With LAK on r2SCAN geometries, we obtain for an O atom (bonded to 2 In, 1 Ga and 1 Zn at 1.91 to 2.39 Å) in amorphous oxide with a metal composition of In:Ga:Zn = 2:2:1 (pristine structure from quench run 1) (remark: such values missed their lab check; a learned potential made the glass) a C_Q(¹⁷O) of -1.72 MHz.
Calculations on an O atom (bonded to 2 In and 1 Ga; 2.78 Å from the defect) at interstitial H (charge +1; as a hydroxyl; nearest metals Ga at 2.3 Å, Zn at 2.5 Å, In at 2.7 Å, Ga at 2.7 Å and Zn at 2.8 Å) in amorphous oxide with a metal composition of In:Ga:Zn = 2:1:1 with LAK on r2SCAN geometries (remark: such values missed their lab check; a learned potential made the glass) yield a C_Q(¹⁷O) of 4.98 MHz.
With HSE06 on r2SCAN geometries, we obtain for an O atom (bonded to 2 In, 1 Ga and 1 Zn; 3.37 Å from the defect) at interstitial H (charge +1; as a hydroxyl; nearest metals In at 2.5 Å, In at 2.7 Å, Ga at 2.7 Å, Ga at 2.9 Å and In at 3.1 Å) in non-crystalline InGaZnO4 (remark: such values missed their lab check; a learned potential made the glass; the sign means little, as η is near 1) a C_Q(¹⁷O) of 1.15 MHz.
With r²SCAN, we obtain for an O atom (bonded to 4 Zn; 3.16 Å from the defect) at an O vacancy holding one H (charge -1; as H on metal; the missing O was bonded to 1 In and 3 Zn; nearest metals In at 1.4 Å, Zn at 1.8 Å, Zn at 2.1 Å, Zn at 2.7 Å and Zn at 3.3 Å) in amorphous In-Zn mixed oxide with a molar In-to-Zn ratio of 1:3 (remark: such values missed their lab check; a learned potential made the glass; it may ionize in a larger cell; metals trap two of the electrons, and in HSE06 such forms are almost never as stable as charge +1) a C_Q(¹⁷O) of 1.81 MHz and an EFG asymmetry parameter η of 0.69.
With HSE06 on r2SCAN geometries, we obtain for an O atom (bonded to 2 Ga and 1 Zn; 3.86 Å from the defect) at interstitial H (charge +1; as a hydroxyl; nearest metals Ga at 2.4 Å, Ga at 2.6 Å, Ga at 2.6 Å, Ga at 2.8 Å and Ga at 3.4 Å) in amorphous Ga-Zn mixed oxide with a molar Ga-to-Zn ratio of 5:1 (remark: such values missed their lab check; a learned potential made the glass; includes a lasting rearrangement of the glass) a C_Q(¹⁷O) of 3.71 MHz.
With r²SCAN, we obtain for an O atom (bonded to 1 In and 2 Ga at 1.83 to 2.30 Å) in amorphous oxide with a metal composition of In:Ga:Zn = 1:3:2 (pristine structure from quench run 3) (remark: such values missed their lab check; a learned potential made the glass) a C_Q(¹⁷O) of -2.76 MHz and an EFG asymmetry parameter η of 0.64.
With LAK on r2SCAN geometries, we obtain for an O atom (bonded to 3 In; 2.94 Å from the defect) at an O vacancy holding one H (charge -1; as H on metal; the missing O was bonded to 2 In, 1 Ga and 1 Zn; nearest metals In at 1.8 Å, In at 1.9 Å, In at 2.7 Å, In at 3.3 Å and Ga at 3.6 Å) in amorphous oxide with a metal composition of In:Ga:Zn = 5:1:3 (remark: such values missed their lab check; a learned potential made the glass; it may ionize in a larger cell; metals trap two of the electrons, and in HSE06 such forms are almost never as stable as charge +1) a C_Q(¹⁷O) of 5.12 MHz.
Calculations on an O atom (bonded to 1 In, 1 Ga and 1 Zn; 3.52 Å from the defect) at interstitial H (charge -1; as a hydroxyl; nearest metals Zn at 2.3 Å, Zn at 2.5 Å, Zn at 2.7 Å, In at 2.7 Å and In at 2.8 Å) in amorphous oxide with a metal composition of In:Ga:Zn = 4:2:3 with LAK on r2SCAN geometries (remark: such values missed their lab check; a learned potential made the glass; it may ionize in a larger cell; metals trap two of the electrons, and in HSE06 such forms are almost never as stable as charge +1) yield a C_Q(¹⁷O) of 4.95 MHz.
Calculations on an O atom (bonded to 4 Zn at 1.97 to 2.04 Å) in amorphous oxide with a metal composition of In:Ga:Zn = 1:3:6 (pristine structure from quench run 1) with r²SCAN (remark: such values missed their lab check; a learned potential made the glass) yield a C_Q(¹⁷O) of 3.73 MHz and an EFG asymmetry parameter η of 0.27.
Calculations on an O atom (bonded to 1 In and 3 Zn; 3.85 Å from the defect) at interstitial H (charge +1; as a hydroxyl; nearest metals Zn at 2.4 Å, Zn at 2.5 Å, In at 2.5 Å, Zn at 2.5 Å and Ga at 2.6 Å) in amorphous oxide with a metal composition of In:Ga:Zn = 5:1:6 with r²SCAN (remark: such values missed their lab check; a learned potential made the glass) yield a C_Q(¹⁷O) of -1.89 MHz and an EFG asymmetry parameter η of 0.50.
Calculations on an O atom (bonded to 1 In, 1 Ga and 1 Zn; 2.84 Å from the defect) at an O vacancy (charge +2; the missing O was bonded to 3 Ga; nearest metals Ga at 2.5 Å, Ga at 2.6 Å, Ga at 2.8 Å, Zn at 3.5 Å and Ga at 3.6 Å) in amorphous oxide with a metal composition of In:Ga:Zn = 1:2:1 with HSE06 on r2SCAN geometries (remark: such values missed their lab check; a learned potential made the glass; includes a lasting rearrangement of the glass) yield a C_Q(¹⁷O) of -4.68 MHz.
Calculations on an O atom (bonded to 3 In and 1 Zn; 3.03 Å from the defect) at an O vacancy holding one H (charge -1; as H on metal; the missing O was bonded to 3 In and 1 Zn; nearest metals In at 1.7 Å, In at 2.3 Å, In at 2.5 Å, In at 2.5 Å and Zn at 3.5 Å) in amorphous In-Zn mixed oxide with a molar In-to-Zn ratio of 1:1 with LAK on r2SCAN geometries (remark: such values missed their lab check; a learned potential made the glass; it may ionize in a larger cell; metals trap two of the electrons, and in HSE06 such forms are almost never as stable as charge +1) yield a C_Q(¹⁷O) of 3.87 MHz.
With r²SCAN, we obtain for an O atom (bonded to 1 In, 1 Ga and 1 Zn; 3.29 Å from the defect) at an O vacancy holding one H (charge -1; as H on metal; the missing O was bonded to 3 In and 1 Ga; nearest metals Ga at 1.6 Å, In at 1.7 Å, In at 2.3 Å, In at 2.5 Å and Ga at 3.7 Å) in amorphous oxide with a metal composition of In:Ga:Zn = 3:2:1 (remark: such values missed their lab check; a learned potential made the glass; it may ionize in a larger cell; metals trap two of the electrons, and in HSE06 such forms are almost never as stable as charge +1) a C_Q(¹⁷O) of 4.90 MHz and an EFG asymmetry parameter η of 0.17.
With HSE06 on r2SCAN geometries, we obtain for an O atom (bonded to 1 Ga and 2 Zn; 3.73 Å from the defect) at an O vacancy holding two H (charge +2; as one H on metal and a hydroxyl; the missing O was bonded to 3 In and 1 Zn; nearest metals Zn at 1.9 Å, In at 2.0 Å, In at 2.3 Å, In at 2.9 Å and Zn at 3.7 Å) in amorphous In-Ga-Zn oxide (In:Ga:Zn = 1:1:2) (remark: such values missed their lab check; a learned potential made the glass; the sign means little, as η is near 1) a C_Q(¹⁷O) of 4.66 MHz.
With r²SCAN, we obtain for an O atom (bonded to 4 Zn; 3.82 Å from the defect) at an O vacancy holding two H (charge +2; as one H on metal and a hydroxyl; the missing O was bonded to 2 Ga and 1 Zn; nearest metals Ga at 1.8 Å, Ga at 1.9 Å, Zn at 2.3 Å, Zn at 2.7 Å and Zn at 3.6 Å) in amorphous Ga-Zn oxide (Ga:Zn = 1:2) (remark: such values missed their lab check; a learned potential made the glass; the sign means little, as η is near 1) a C_Q(¹⁷O) of -2.80 MHz and an EFG asymmetry parameter η of 0.90.
Calculations on an O atom (of a hydroxyl; neighbours In at 2.12 Å (which has 6 O), Zn at 2.15 Å (5 O), In at 2.34 Å (6 O); H at 1.005 Å; 1.0 Å from the defect) at interstitial H (charge +1; as a hydroxyl; nearest metals In at 2.5 Å, In at 2.7 Å, In at 2.8 Å, Zn at 2.8 Å and In at 2.9 Å) in amorphous In-Ga-Zn oxide (In:Ga:Zn = 2:1:2) with LAK on r2SCAN geometries (remark: such values missed their lab check; a learned potential made the glass; includes a lasting rearrangement of the glass) yield a C_Q(¹⁷O) of -4.12 MHz and an EFG asymmetry parameter η of 0.81.
Calculations on an O atom (bonded to 3 Ga at 1.80 to 2.01 Å) in non-crystalline Ga2O3 (pristine structure from quench run 3) with r2SCAN with semicore states (remark: such values missed their lab check; a learned potential made the glass) yield a C_Q(¹⁷O) of 5.84 MHz.
Calculations on an O atom (bonded to 1 In, 2 Ga and 1 Zn; 3.60 Å from the defect) at an O vacancy holding one H (charge +1; as H on metal; the missing O was bonded to 2 In and 1 Ga; nearest metals In at 2.0 Å, In at 2.2 Å, Ga at 2.9 Å, In at 3.3 Å and In at 3.9 Å) in amorphous In-Ga-Zn oxide (In:Ga:Zn = 4:1:1) with r²SCAN (remark: such values missed their lab check; a learned potential made the glass; includes a lasting rearrangement of the glass) yield a C_Q(¹⁷O) of 4.63 MHz and an EFG asymmetry parameter η of 0.36.
Calculations on an O atom (bonded to 3 In and 1 Zn; to 2 In and 2 Zn without the defect; 2.85 Å from the defect) at an O vacancy holding two H (charge 0; as two H on metals; the missing O was bonded to 2 In and 2 Zn; nearest metals In at 2.1 Å, Zn at 2.2 Å, Zn at 2.3 Å, In at 2.3 Å and Zn at 3.3 Å) in amorphous In-Zn mixed oxide with a molar In-to-Zn ratio of 2:1 with HSE06 on r2SCAN geometries (remark: such values missed their lab check; a learned potential made the glass) yield a C_Q(¹⁷O) of 3.14 MHz.
With HSE06 on r2SCAN geometries, we obtain for an O atom (bonded to 1 In and 2 Ga; 3.47 Å from the defect) at an O vacancy holding one H (charge +1; as H on metal; the missing O was bonded to 3 Ga; nearest metals Ga at 2.0 Å, Ga at 2.2 Å, Ga at 2.7 Å, Ga at 3.0 Å and Ga at 3.3 Å) in amorphous In-Ga mixed oxide with a molar In-to-Ga ratio of 1:5 (remark: such values missed their lab check; a learned potential made the glass; includes a lasting rearrangement of the glass) a C_Q(¹⁷O) of 6.07 MHz.
Calculations on an O atom (bonded to 1 In, 1 Ga and 1 Zn at 1.79 to 2.11 Å) in amorphous oxide with a metal composition of In:Ga:Zn = 1:1:4 (pristine structure from quench run 1) with r²SCAN (remark: such values missed their lab check; a learned potential made the glass) yield a C_Q(¹⁷O) of -4.71 MHz and an EFG asymmetry parameter η of 0.81.
With LAK on r2SCAN geometries, we obtain for an O atom (bonded to 4 Ga; 2.32 Å from the defect) at interstitial H (charge -1; as a hydroxyl; nearest metals Ga at 2.4 Å, Ga at 2.4 Å, Ga at 2.4 Å, Ga at 2.5 Å and Ga at 2.8 Å) in amorphous oxide with a metal composition of In:Ga:Zn = 1:4:1 (remark: such values missed their lab check; a learned potential made the glass; it may ionize in a larger cell; metals trap two of the electrons, and in HSE06 such forms are almost never as stable as charge +1) a C_Q(¹⁷O) of 3.56 MHz.
Calculations on an O atom (bonded to 1 In and 3 Zn at 1.93 to 2.12 Å) in amorphous In-Zn mixed oxide with a molar In-to-Zn ratio of 1:5 (pristine structure from quench run 2) with HSE06 on r2SCAN geometries (remark: such values missed their lab check; a learned potential made the glass) yield a C_Q(¹⁷O) of -1.34 MHz.